First-principles data

Cl on S's site with added H near the interface of amorphous HfO2 on monolayer MoS2 (1.3 Å into the monolayer MoS2 from interface 1) was studied in HSE06+D3(BJ) (remark: one site in one model; this method missed its lab check), where its one third of the trace of the 95Mo hyperfine tensor A, atom with the most spin, charge state 0 equals 39.3 MHz.
an S vacancy near the interface of amorphous Al2O3 on monolayer MoS2 (1.5 Å into the monolayer MoS2 from interface 2, at a site bonded to 3 Mo) was studied in HSE06+D3(BJ) (remark: one site in one model; this method missed its lab check), where its one third of the trace of the 95Mo hyperfine tensor A, atom with the most spin, charge state +1 equals -24.8 MHz.